Computed values

[optB88-vdW//rev-vdW-DF2] CH3NC(CH2)O(a) → CH3NC(CH)O(a) + H(a) on the Ru(10-11) facet (remark: the same calculation in rev-vdW-DF2 missed its lab check): ETS − EIS, with the adsorbed reactant as initial state = 0.54 eV
[r²SCAN+rVV10//rev-vdW-DF2] CF2O(a) → CFO(a) + F(a) on the W(110) facet (remark: the same calculation in rev-vdW-DF2 missed its lab check; the saddle is mainly another motion than the bond's breaking): ETS − EIS, with the adsorbed reactant as initial state = 0.26 eV, saddle-point energy with respect to the gaseous reactant = -1.36 eV
[optB88-vdW//rev-vdW-DF2] SiH3SiH(ads) → SiH3(ads) + SiH(ads) on Mo5Si3(110) with Si termination (remark: the same calculation in rev-vdW-DF2 missed its lab check; the saddle is mainly another motion than the bond's breaking): ETS − EIS, with the adsorbed reactant as initial state = 0.49 eV
[r²SCAN+rVV10//rev-vdW-DF2] reaction Al(iPr-amd)Cl* → AlCl* + iPr-amd* on Al/Co-terminated CoAl(110), iPr-amd: N,N'-diisopropylacetamidinate (remark: the same calculation in rev-vdW-DF2 missed its lab check; the program warned about an electronic state; the slab's lower magnetic state isn't used): ETS − EIS, with the adsorbed reactant as initial state = 0.83 eV
[r²SCAN+rVV10//rev-vdW-DF2] the reaction CCN* → CN* + C* on Ni/Si-terminated NiSi(111) (remark: the same calculation in rev-vdW-DF2 missed its lab check): ETS − EIS, with the adsorbed reactant as initial state = 2.31 eV
[optB88-vdW//rev-vdW-DF2] splitting of chemisorbed CH3CHCH2 into adsorbed CH2CHCH2 and a hydrogen adatom on Si-terminated CoSi2(111) (remark: the same calculation in rev-vdW-DF2 missed its lab check): ETS − EIS, with the adsorbed reactant as initial state = 0.60 eV, saddle-point energy with respect to the gaseous reactant = 0.07 eV
[rev-vdW-DF2] reaction Zn(N(CH3)2)(C2H5)* → Zn(N(CH3)2)* + C2H5* on Mo(110) (remark: this method missed its lab check): ETS − EIS, with the adsorbed reactant as initial state = 0.31 eV, saddle-point energy with respect to the gaseous reactant = -2.36 eV
[rev-vdW-DF2] bond-breaking step that turns adsorbed CH2CCHCC into adsorbed CHCCHCC plus hydrogen adatom on Al/Ni-terminated NiAl(110) (remark: this method missed its lab check): ETS − EIS, with the adsorbed reactant as initial state = 1.13 eV
[RPBE//rev-vdW-DF2] the reaction Al(CH3)2ClI* → Al(CH3)ClI* + CH3* on Al-terminated Al3Ta(110) (remark: the barrier may be too low, as DFT didn't follow the whole path): ETS − EIS, with the adsorbed reactant as initial state = 1.13 eV
[rev-vdW-DF2] elementary step IrH(PF3)3* + * → IrH(PF3)2* + PF3* on Ir(111) (remark: this method missed its lab check; the saddle is mainly another motion than the bond's breaking): ETS − EIS, with the adsorbed reactant as initial state = 0.04 eV
[RPBE//rev-vdW-DF2] BC* dissociation into B* and C* on the Si-terminated TaSi2(10-12) surface: ETS − EIS, with the adsorbed reactant as initial state = 1.55 eV
[rev-vdW-DF2] CH3CH(a) → CH2CH(a) + H(a) on the Cu(111) facet (remark: this method missed its lab check): ETS − EIS, with the adsorbed reactant as initial state = 0.82 eV
[optB88-vdW//rev-vdW-DF2] CH3NCH(ads) → CH3N(ads) + CH(ads) on Al3Ti(110) with Al termination (remark: the same calculation in rev-vdW-DF2 missed its lab check): ETS − EIS, with the adsorbed reactant as initial state = 0.55 eV
[r²SCAN+rVV10//rev-vdW-DF2] MoOBr2* → MoBr2* + O* on the Si-terminated tetragonal MoSi2(112) surface (remark: the same calculation in rev-vdW-DF2 missed its lab check): ETS − EIS, with the adsorbed reactant as initial state = 0.36 eV
[r²SCAN+rVV10//rev-vdW-DF2] C2H5(ads) → CH3(ads) + CH2(ads) on ZrSi2(021) (Si termination, axis order c < a < b) (remark: the same calculation in rev-vdW-DF2 missed its lab check): ETS − EIS, with the adsorbed reactant as initial state = 2.43 eV
[rev-vdW-DF2] the reaction CCN* → CN* + C* on Co/Si-terminated CoSi(100) (remark: this method missed its lab check): ETS − EIS, with the adsorbed reactant as initial state = 1.71 eV
[r²SCAN+rVV10//rev-vdW-DF2] elementary step Rh(C2H4)Cl2* + * → RhCl2* + C2H4* on Rh(111) (remark: the same calculation in rev-vdW-DF2 missed its lab check; the slab's lower magnetic state isn't used): ETS − EIS, with the adsorbed reactant as initial state = 0.41 eV
[r²SCAN+rVV10//rev-vdW-DF2] reaction Me-amd* → CH3NC(CH3)NCH2* + H* on Al/Rh-terminated RhAl(110), Me-amd: N,N'-dimethylacetamidinate (remark: the same calculation in rev-vdW-DF2 missed its lab check): ETS − EIS, with the adsorbed reactant as initial state = 0.66 eV
[rev-vdW-DF2] dissociation of Al(N(CH3)2)3I* into Al(N(CH3)2)2I* and N(CH3)2* on Al/Sc-terminated Al3Sc(111) (remark: this method missed its lab check): ETS − EIS, with the adsorbed reactant as initial state = 0.63 eV
[optB88-vdW//rev-vdW-DF2] MoO(NH)Cl4*-to-MoO(HCl)NCl3* conversion on Mo/N-terminated beta-Mo2N(001) (remark: the same calculation in rev-vdW-DF2 missed its lab check; the barrier may be too low, as DFT didn't follow the whole path): ETS − EIS, with the adsorbed reactant as initial state = 1.47 eV
[optB88-vdW//rev-vdW-DF2] CH3CCHC(a) → CH2CCHC(a) + H(a) on the Ni(111) facet (remark: the same calculation in rev-vdW-DF2 missed its lab check): ETS − EIS, with the adsorbed reactant as initial state = 0.53 eV
[optB88-vdW//rev-vdW-DF2] NbCl* + * → Nb* + Cl* on Si-terminated NbSi2(10-12), with * a surface site (remark: the same calculation in rev-vdW-DF2 missed its lab check): ETS − EIS, with the adsorbed reactant as initial state = 1.22 eV
[optB88-vdW//rev-vdW-DF2] the reaction CH2CO* → CH2C* + O* on Co(0001) (remark: the same calculation in rev-vdW-DF2 missed its lab check): ETS − EIS, with the adsorbed reactant as initial state = 0.80 eV, saddle-point energy with respect to the gaseous reactant = -0.55 eV
[rev-vdW-DF2] the reaction SiClN(CH3)2* → SiN(CH3)2* + Cl* on Si-terminated C54-TiSi2(111) (remark: this method missed its lab check): ETS − EIS, with the adsorbed reactant as initial state = 0.59 eV
[rev-vdW-DF2] reaction Ti(CH3CH(CH3)O)4* → Ti(CH3CH(CH3)O)3(CH3C(CH3)O)* + H* on N/Ti-terminated TiN(100) (remark: this method missed its lab check; the barrier may be too low, as DFT didn't follow the whole path): ETS − EIS, with the adsorbed reactant as initial state = 1.79 eV, saddle-point energy with respect to the gaseous reactant = -2.12 eV
[optB88-vdW//rev-vdW-DF2] the reaction Al(N(CH3)2)I* → Al(N(CH3)2)* + I* on Al-terminated γ-TiAl(110) (remark: the same calculation in rev-vdW-DF2 missed its lab check; the saddle has no imaginary mode on a rigid slab; the top lies below the separated reactants or products): ETS − EIS, with the adsorbed reactant as initial state = 0.72 eV
[rev-vdW-DF2] *SiCl3N(C(CH3)(NCH3))(CH3) → *SiCl2N(C(CH3)(NCH3))(CH3) + *Cl on RuSi(110) (CsCl type, Ru/Si-term.) (remark: this method missed its lab check; an adsorbed state has a lower form, perhaps behind a barrier; a lower, chelated state may have been missed): ETS − EIS, with the adsorbed reactant as initial state = 0.63 eV